- monoclinic PSe₂ (P2₁): strained cells' levels (r2SCAN, without spin-orbit coupling) hole deformation potential 1.0 eV
- rhombohedral Pd₃S₄ (R3̄m): r2SCAN electrical resistivity of a square nanowire 8 nm wide at room temperature (r2SCAN, with any SOC correction) 40.8 μΩ-cm, Drude transport lifetime τ_tr at room temperature 9.9 fs, ρ_ph(77 K) from Ziman's formula (r2SCAN, with any SOC correction) 5.78 μΩ-cm, r2SCAN plasma frequency 3.77 eV, temperature coefficient of the phonon-limited resistivity at room temperature (r2SCAN, with any spin-orbit correction) 0.365 % per K, resistivity anisotropy ρ_max/ρ_min (r2SCAN, with any spin-orbit correction) 3.57
- ZnBeO2 (I-42d): HSE06, on the structure from r2SCAN high-frequency dielectric constant (HSE06) 3.41
- hexagonal CaIn₂Sb₂ (P6₃/mmc), (101̄0) surface: r2SCAN+rVV10 surface energy γ 0.65 J/m^2
- monoclinic CuHgMn₂O₆ (C2/m): r2SCAN+U density ρ 6.04 g/cm3, energy above the convex hull of competing phases 12 meV per atom
- Hf6ON (R-3): r2SCAN modulus of rigidity 89 GPa, E 225 GPa
- tavorite-type Fe(SO₄)F (C2/c): Boltzmann equation in r2SCAN+U relative contribution of phonon coherences to the lattice thermal conductivity at room temperature (BTE, r2SCAN+U) 9.99 %, average frequency-normalised phonon broadening at room temperature from r2SCAN+U Boltzmann transport calculations 3.00 %
- double perovskite Ca₂MgWO₆, (101̄) surface: r2SCAN+rVV10 surface energy γ 1.49 J/m^2
- orthorhombic YIn (Cmcm): r2SCAN modulus of rigidity 34 GPa, E 85 GPa
- orthorhombic BaTi₃Nb₄O₁₇ (Cmcm): r2SCANh theoretical minimum direct band gap 3.75 eV, theoretical band-gap energy (incl. SOC) 3.60 eV, density ρ 4.90 g/cm3, energy above the convex hull of competing phases 14 meV per atom
- spinel Sn3N4 (Fd-3m): DD-RSH-CAM with spin-orbit coupling theoretical band-gap energy 1.66 eV [lab value: band gap 1.55 eV (γ, spinel)]
- tetragonal AgCuZnSiTe₄ (I4̄): r2SCAN formation energy from the elements -0.21 eV/atom
- cubic Ta₆Cu₈Be₁₅ (Fm3̄m), (331) surface: r2SCAN surface energy γ 2.87 J/m^2
- trigonal NaMn₃S₆ (P3̄m1): r2SCAN modulus of rigidity 20 GPa, E 49 GPa
- tetragonal Cs₃Sn₂I₇ (I4/mmm): PBE0 theoretical band-gap energy 1.62 eV
- rhombohedral TlHfTe₂ (R3̄m): r2SCAN+rVV10 density ρ 8.64 g/cm3, energy above the convex hull of competing phases 65 meV per atom, atomization energy per atom 4.18 eV/atom, N(E_F) 0.66 per eV per atom
- ThMg (P4/nmm): PBEsol incompressibility 50 GPa
- orthorhombic Sc₂Rh₃Ge₅ (Cmc2₁): r2SCAN modulus of rigidity 49 GPa, E 131 GPa
- Fe8Co2Ga (C2/m), gap: HSE06: r2SCAN, with independent particles absorber thickness for OD = 3 at λ = 193 nm 76 nm, thin-film refractive index (n) at λ = 193 nm 1.29, k_film(193 nm) 1.46
- orthorhombic Ba₂PbBi₂ (Immm): r2SCAN cell volume per atom 39.4 Å³ per atom
- tetragonal YCuSn₂ (P4/nmm): r2SCAN, for the best-conducting or the mean polarisation (remark: above a zero of ε1 at 2.59 eV that is too damped to count) lowest plasmon energy for the electric field along the most conductive direction or averaged over directions 14.08 eV
- CoCr₂O₄ spinel: r2SCAN maximum on-site magnetic moment 2.42 μ_B, saturation magnetic polarisation J_s 0.49 T, FM stabilisation energy against the most favourable competing order -83 meV per magnetic atom [lab value: saturation moment per atom 0.0257 μB (spinel, 4 K)]
- rhombohedral PbSb₂Te₄ (R3̄m): AMSET without the carriers' screening of phonons (r2SCAN's bands fitted to HSE06's, with spin-orbit coupling) S (AMSET, p = 10¹⁹ cm⁻³, T = 600 K) 259 μV K⁻¹, Fröhlich scattering rate for holes in the pristine material at 600 K 64.0 per ps
- monoclinic Cu₂ZnGeTe₂S₂ (C2): derived from AMSET without the carriers' screening of phonons (r2SCAN's bands fitted to HSE06's, with spin-orbit coupling), and from the phonons' Boltzmann equation (r2SCAN) maximum n-type thermoelectric figure of merit at room temperature using the computed κ_L 0.0614
- MgGe(PO4)2 (C2/m): r2SCAN modulus of rigidity 79 GPa, E 187 GPa
- monoclinic Nb₂Se₂S (P2₁/m): r2SCAN cell volume per atom 20.0 Å³ per atom
- cubic MoRe₃ (Fm3̄m): r2SCAN v_F (rms) 8.23 10⁵ m/s, ω_p (E ∥ a) 10.10 eV, ħω_p,b 10.10 eV, ω_p (E ∥ c) 10.10 eV
- orthorhombic SnVO₄ (Cmmm): Boltzmann equation in the hybrid HSE06 (remark: without scattering by spins) ratio of maximum to minimum directional lattice thermal conductivity at room temperature from the Boltzmann transport equation with HSE06 1.86, lowest principal lattice thermal conductivity (LTC) at room temperature from an HSE06 phonon BTE calculation 12.94 W m⁻¹ K⁻¹, average lattice thermal conductivity at room temperature from the Boltzmann transport equation (HSE06) 18.46 W m⁻¹ K⁻¹
- orthorhombic TbCu₄Ga (Cmmm): r2SCAN density ρ 8.92 g/cm3, energy above the convex hull of competing phases -9 meV per atom, N(E_F) 0.43 per eV per atom
- hexagonal Rh₃Sn (P6₃/mmc): r2SCAN, harmonic square root of the one-axis MSD of tin atoms at 298 K calculated with the r²SCAN functional 0.0685 Å
- monoclinic Ca₂MoO₅ (C2), start: r²SCAN: G0W0 from r2SCAN smallest direct quasiparticle gap from G0W0 on top of r2SCAN 5.32 eV, r2SCAN-based G0W0 direct–fundamental gap difference 0.00 eV
- rhombohedral SrTaN₂ (R3̄m): r2SCAN total magnetic moment per atom 0.00 μ_B/atom